O5SiSnSr (No. 15); r2SCAN meta-GGA; formation energy -2.74 eV per atom
Hf2W2SiH5 (P4/nmm), compare: mixture; DFT (PBE); band gap in PBE 0.00 eV